{"formula": "Ti-Ru compound Ti₂Ru", "sg": "Cmcm", "case": "(010) slab, 6.6 Å thin film", "xc": "vdW-DF-cx", "density of states within about 0.2 eV of the Fermi level [states/eV per atom]": 1.475}
{"formula": "cobalt monogermanide (CoGe)", "sg": "Pnma", "case": "(001) slab, 12.1 Å thin film", "xc": "PBEsol", "density of states within about 0.2 eV of the Fermi level [states/eV per atom]": 0.784}
{"formula": "Fe-Ni compound FeNi₅", "sg": "Cmmm", "case": "(010) slab, 15.6 Å thin film", "xc": "HSE06", "density of states within about 0.2 eV of the Fermi level [states/eV per atom]": 0.251, "largest spin moment on one atom [μB]": 3.454}
{"formula": "Sr-Ag-In compound SrAg₅In", "sg": "I4̄m2", "case": "(100) slab, 7.2 Å thin film", "xc": "vdW-DF-C09", "density of states within about 0.2 eV of the Fermi level [states/eV per atom]": 0.352}
{"formula": "Ca-Mg-Au compound Ca₂MgAu", "sg": "P4/mmm", "xc": "r2SCAN+SOC", "remark": "doubtful", "density of states within about 0.2 eV of the Fermi level [states/eV per atom]": 0.626}
{"formula": "BaAu2InSn", "sg": "P4/nmm", "case": "(110) surface, 7.3 Å film", "xc": "WC", "density of states within about 0.2 eV of the Fermi level [states/eV per atom]": 0.619}
{"formula": "Ta8Mo", "sg": "I4/mmm", "case": "(100) surface, 14.7 Å film", "xc": "r2SCAN", "density of states within about 0.2 eV of the Fermi level [states/eV per atom]": 0.860}
{"formula": "Ca-La-Zn-Ga compound Ca₂LaZn₂Ga₂", "sg": "R3̄m", "xc": "SG4", "density of states within about 0.2 eV of the Fermi level [states/eV per atom]": 0.503}